At the DFT-LDA level, the (11-20) surface of Sc2InAlN4 (R-3m) (6.3 Å film) shows an E_vac − E_CBM of 3.6 eV.
At the GGA-PBE level, the SnSeS (110) surface (Imma) (8.0 Å thick film) (remark: doubtful: it includes the strain energy of another functional's geometry) shows a surface energy σ of 0.2 J m⁻².
At the GGA-PBE level, ZrSn3Si4S2O14 (Pm) shows an electron effective mass m* of 0.39 mₑ.
According to r²SCAN, the (100) surface of TiSiO4 (Cmmm) (9.4 Å film) has an E_vac − E_CBM of 6.9 eV.
At the GGA-PBEsol level, In4SbPAs2 (Pm) shows a computed band gap of 0.0 eV.
At the GFN1-xTB (tight binding) level, In3Ga2AlN6 (Cm) shows a speed of sound (longitudinal, polycrystalline) of 4.962 km/s, a vt (polycrystal) of 2.596 km/s and an elastic-constant Debye temperature TD of 352.6 K.
According to GGA-PBE, Na substituting for K in elpasolite Rb2KGaF6 (Fm-3m) (1 in 4) has a substitution energy of 0.1 eV.
At the GGA-PBE level, LiAg3Br4 (C2/m) shows a shortest interatomic distance of 2.821 angstrom.
According to HSE06@PBE, the rutile-type silica (100) surface (10.5 Å thick film) has an E_vac − E_CBM of 3.3 eV. In experiments on SiO2 (amorphous), the electron affinity is 0.9 eV (300 K, approximate).
According to r²SCAN, the bcc iron (001) surface (Im-3m) (8.5 Å thick film) has an electronic density of states near the Fermi level (within about 0.2 eV) of 0.582 states/eV per atom, a near-EF spin polarization of -53.67 % and a largest local magnetic moment (spin contribution) of 3.211 μ_B.
At the PET-OMat-S+D3(BJ) (machine-learned potential) level, substitutional Nb on the W site (site 2 of 3) in ordered W0.75Mo0.25S2 (Pmm2) (1 in every 6 substituted) shows a substitution energy of -0.8 eV.
According to GGA-PBE, cubic barium titanate has a density ρ of 5.928 g/cm³, a nearest-neighbor distance averaged over all atoms of 2.180 angstrom, an a-axis length of 4.027 angstrom and a mean bond length at the Ba site for 12-fold coordination of 2.848 angstrom. As measured, it has a density of 6.02 g/cm³ (cubic) and a = 3.98 Å (perovskite (E2_1), indexed as cubic perovskite type).
According to revPBE, CSi2 (Cm) has a computed band gap of 0.0 eV.
At the PBE+D3(BJ) level, the (100) surface of Li2AgSb (Cmcm) (4.0 Å film) shows an E_vac − E_CBM of 2.6 eV.
According to GGA-PBEsol, substitutional Pb on the In site in ordered Sc0.25In0.25Al0.5N (I-4) (-1% biaxial strain in the (001) plane, 1/4 doping) has an a-axis length of 4.640 angstrom, a unit cell dimension c of 9.302 angstrom, an average bond length at the dopant site (4 nearest neighbors) of 2.284 angstrom and a per-atom volume change ΔV/V0 of 1.137 %.
According to WC, substitutional C on the N site (site 1 of 3) in Ga5AlN6 (P31m) (16.7% C doping) (remark: doubtful) has a total magnetic moment per cell of 0.068 μ_B and a largest local magnetic moment (spin contribution) of 0.016 μ_B.